Task: estimate the r2SCAN+rVV10 result for orthorhombic RbLaBeSe3 [Cmcm].
Answer: hull distance 81 meV/atom, cohesion energy 4.47 eV atom⁻¹ and theoretical density 4.40 g/cc

Q: What does r2SCAN+rVV10 shifted to the HSE06 gap give for triclinic AgB12H12 [P-1]?
A: The long-wavelength limit of the optical refractive index n∞ is 2.64, the electronic dielectric constant is 6.97, the n at 589 nm is 1.65, the birefringence in the long-wavelength limit is 1.328, the optical birefringence at 589 nm is 0.279 and the direct absorption onset at α = 1 μm⁻¹ is 1.07 eV.

Task: estimate the r2SCAN+rVV10 result for BaCaHgSb2 [Cmc21].
Answer: zz component of the Ba electric-field-gradient tensor in its principal axis system 2.73 ×10²¹ V/m², (Vxx − Vyy)/Vzz at the Ba site 0.49, Ba quadrupolar coupling constant CQ (absolute value) 15.6 MHz, highest Ba NQR frequency 8.10 MHz, zz component of the Ca electric-field-gradient tensor in its principal axis system 1.20 ×10²¹ V/m² and (Vxx − Vyy)/Vzz at the Ca site 0.22

Task: estimate the r2SCAN+rVV10 shifted to the HSE06 gap result for Tl2CeSb2S6 [C2/m].
Answer: theoretical onset–gap separation (E_onset − E_gap) 0.27 eV, direct absorption onset at α = 10 μm⁻¹ 2.05 eV, direct contribution to the absorption coefficient at 589 nm 13 per μm and ideal solar cell efficiency η (thickness L = 0.5 μm, direct absorption) 23.3 %